First-principles data

compound & symmetry & case & theory & density of states N(E) averaged over approximately EF ± 0.4 eV [states/eV per atom] & spin polarisation of the electronic states near the Fermi level [%] & net spin magnetisation per cell [μ_B] & largest single-site spin moment (m_max) [μ_B] \\
\hline
Co2AlSi & Fm-3m & As substituting for Si, 1 in 8 & DFT-r2SCAN & 0.256 & 51.33 & 10.92 & 0.808 \\
tetragonal Ni₃PtFe₄ & #123 & neutral missing iron atom, 32-atom cell & DFT-r2SCAN & 0.646 & -56.63 & 54.71 & 3.204 \\